LaB2O4Cl (P-1) by r2SCAN meta-GGA -> cv at 298 K 0.492 J/g·K
monoclinic LiCu2BP2O8(OH)2 (C2/c) by r2SCAN meta-GGA -> cv at 298 K 0.730 J/g·K
orthorhombic ordered Cd0.25Zn0.75Se (Amm2) by r²SCAN+rVV10 -> cv at 298 K 0.304 J/g·K
monoclinic AgInTeSe (Cc) by r²SCAN+rVV10 -> cv at 298 K 0.225 J/g·K
monoclinic Sr2InF7 (P21/c) by r2SCAN meta-GGA -> cv at 298 K 0.519 J/g·K
RbK(NO3)2 (C2/c) by r2SCAN meta-GGA -> cv at 298 K 0.678 J/g·K
triclinic PdP3O9 (P-1) by r2SCAN meta-GGA -> cv at 298 K 0.585 J/g·K
orthorhombic BaAg2ZrS4 (I222) by r²SCAN+rVV10 -> cv at 298 K 0.324 J/g·K